Ru4Zn3Sn (I4/mmm) / HSE06 hybrid DFT / elastic constant C33 283.9 GPa / elastic constant C44 123.1 GPa / Poisson's ratio (Hill average) 0.327 / longitudinal speed of sound in a polycrystal 5.401 km/s / transverse speed of sound in a polycrystal 2.737 km/s / elastic Debye temperature 377.8 K
LaAuCdAs2 (P3m1) / vdW-DF2 / elastic constant C33 54.81 GPa / elastic constant C44 11.61 GPa / Poisson's ratio (Hill average) 0.311
rhombohedral Ca2Au3Ga (R-3m), with the lattice vectors of Ca2Pd3Ga / HSE06 hybrid DFT / elastic constant C33 206.2 GPa / elastic constant C44 32.97 GPa / Poisson's ratio (Hill average) 0.362 / longitudinal speed of sound in a polycrystal 3.976 km/s / transverse speed of sound in a polycrystal 1.848 km/s / elastic Debye temperature 232.0 K
rhombohedral LaCrH6 (R-3m) / DFT (PBEsol) (remark: not the ground state) / elastic constant C33 59.15 GPa / elastic constant C44 33.63 GPa / largest spin moment on one atom 2.054 μB / Poisson's ratio (Hill average) 0.239 / longitudinal speed of sound in a polycrystal 4.884 km/s / transverse speed of sound in a polycrystal 2.859 km/s
Fr4CaP2 (R-3m) / DFT (PBEsol) / elastic constant C33 27.37 GPa / elastic constant C44 3.27 GPa / Poisson's ratio (Hill average) 0.348 / longitudinal speed of sound in a polycrystal 1.881 km/s / transverse speed of sound in a polycrystal 0.908 km/s / elastic Debye temperature 82.53 K
MgSc2GeO6 (R3) / r2SCAN meta-GGA / elastic constant C33 243.8 GPa / elastic constant C44 90.61 GPa / Poisson's ratio (Hill average) 0.276 / longitudinal speed of sound in a polycrystal 8.151 km/s / transverse speed of sound in a polycrystal 4.531 km/s / elastic Debye temperature 683.3 K
tetragonal RbMgCuTe2 (I-4m2) / r2SCAN meta-GGA / elastic constant C33 37.85 GPa / elastic constant C44 10.11 GPa / Poisson's ratio (Hill average) 0.280 / longitudinal speed of sound in a polycrystal 2.990 km/s / transverse speed of sound in a polycrystal 1.653 km/s / elastic Debye temperature 176.2 K
tetragonal SrNiGa6 (P4/mmm), with the lattice vectors of CaNiGa6 / r2SCAN meta-GGA / elastic constant C33 152.4 GPa / elastic constant C44 39.41 GPa / Poisson's ratio (Hill average) 0.289 / longitudinal speed of sound in a polycrystal 4.730 km/s / transverse speed of sound in a polycrystal 2.578 km/s / elastic Debye temperature 329.0 K
tetragonal GeSi4 (I41/amd) / HSE06 hybrid DFT / elastic constant C33 160.9 GPa / elastic constant C44 79.20 GPa / Poisson's ratio (Hill average) 0.212 / Vickers hardness (empirical estimate) 10.05 GPa / longitudinal speed of sound in a polycrystal 7.812 km/s / transverse speed of sound in a polycrystal 4.724 km/s [lab value: Si0.8Ge0.2 (alloy, Fd-3m): Poisson's ratio 0.235 (polycrystal, n-type, ball milled and hot pressed), nanoindentation hardness 13.7 GPa (polycrystal, n-type, spark plasma sintered)]
trigonal GaAl4BAs6 (P3m1) / DFT (PBEsol) / elastic constant C33 162.2 GPa / elastic constant C44 37.70 GPa / Poisson's ratio (Hill average) 0.268 / Vickers hardness (empirical estimate) 6.332 GPa / longitudinal speed of sound in a polycrystal 5.658 km/s / transverse speed of sound in a polycrystal 3.185 km/s
tetragonal FePd2Al3 (P4/mmm) / DFT (PBEsol) / elastic constant C33 213.9 GPa / elastic constant C44 102.4 GPa / Poisson's ratio (Hill average) 0.314 / longitudinal speed of sound in a polycrystal 6.162 km/s / transverse speed of sound in a polycrystal 3.207 km/s / elastic Debye temperature 452.4 K
rhombohedral Ag2AlGaO4 (R-3m) / DFT (PBEsol) / elastic constant C33 467.3 GPa / elastic constant C44 18.17 GPa / Poisson's ratio (Hill average) 0.346
BeZnO2 (I-42d) / DFT (PBEsol) / elastic constant C33 208.9 GPa / elastic constant C44 119.6 GPa / Poisson's ratio (Hill average) 0.296 / longitudinal speed of sound in a polycrystal 7.667 km/s / transverse speed of sound in a polycrystal 4.125 km/s / elastic Debye temperature 659.2 K
hexagonal CsScS2 (P63/mmc), with the lattice vectors of CsTmS2 / DFT (PBEsol) / elastic constant C33 75.69 GPa / elastic constant C44 20.84 GPa / Poisson's ratio (Hill average) 0.211 / longitudinal speed of sound in a polycrystal 4.161 km/s / transverse speed of sound in a polycrystal 2.517 km/s / elastic Debye temperature 274.6 K
tetragonal RbKBa2P2 (P-4m2) / r2SCAN meta-GGA / elastic constant C33 46.96 GPa / elastic constant C44 7.99 GPa / Poisson's ratio (Hill average) 0.311 / longitudinal speed of sound in a polycrystal 3.442 km/s / transverse speed of sound in a polycrystal 1.803 km/s / elastic Debye temperature 178.2 K
hexagonal TaCuSi (P63/mmc), with the lattice vectors of HfCuSi / r2SCAN meta-GGA / elastic constant C33 163.1 GPa / elastic constant C44 85.40 GPa / Poisson's ratio (Hill average) 0.295 / longitudinal speed of sound in a polycrystal 4.767 km/s / transverse speed of sound in a polycrystal 2.570 km/s / elastic Debye temperature 344.4 K
Nb3Zn2 (I4/mmm) / DFT (PBEsol) / elastic constant C33 194.6 GPa / elastic constant C44 5.76 GPa / Poisson's ratio (Hill average) 0.435
trigonal RbLiHfF6 (P312), with the lattice vectors of RbLiTiF6 / DFT (PBEsol) / elastic constant C33 46.98 GPa / elastic constant C44 17.20 GPa / Poisson's ratio (Hill average) 0.341 / longitudinal speed of sound in a polycrystal 3.538 km/s / transverse speed of sound in a polycrystal 1.738 km/s / elastic Debye temperature 231.4 K
trigonal KMgBiI6 (P312) / DFT (PBEsol) / elastic constant C33 9.60 GPa / elastic constant C44 4.58 GPa / Poisson's ratio (Hill average) 0.323 / longitudinal speed of sound in a polycrystal 1.953 km/s / transverse speed of sound in a polycrystal 1.000 km/s / elastic Debye temperature 95.19 K
rutile-type iridium oxide / DFT (PBEsol) / elastic constant C33 667.1 GPa / elastic constant C44 112.2 GPa / Poisson's ratio (Hill average) 0.344
Ga2Al5P4Bi3 (R3m) / DFT (PBEsol) / elastic constant C33 119.5 GPa / elastic constant C44 24.78 GPa / Poisson's ratio (Hill average) 0.292 / longitudinal speed of sound in a polycrystal 4.429 km/s / transverse speed of sound in a polycrystal 2.401 km/s / elastic Debye temperature 273.6 K
ScAg5As (P4/mmm) / HSE06 hybrid DFT / elastic constant C33 97.97 GPa / elastic constant C44 21.83 GPa / Poisson's ratio (Hill average) 0.383 / longitudinal speed of sound in a polycrystal 3.616 km/s / transverse speed of sound in a polycrystal 1.576 km/s / elastic Debye temperature 196.3 K
tetragonal CdMg3Se4 (I-42m) / DFT (PBEsol) / elastic constant C33 60.15 GPa / elastic constant C44 22.05 GPa / Poisson's ratio (Hill average) 0.360 / longitudinal speed of sound in a polycrystal 4.200 km/s / transverse speed of sound in a polycrystal 1.962 km/s / elastic Debye temperature 220.2 K
rhombohedral MgLa2Te4 (R-3m) / rev-vdW-DF2 / elastic constant C33 38.21 GPa / elastic constant C44 8.59 GPa / Poisson's ratio (Hill average) 0.295